DFT results

rSCAN run on V2Rh (No. 139) finished: density of states within about 0.2 eV of the Fermi level = 1.452 states/eV per atom, mean Fermi velocity = 2.822 10⁵ m/s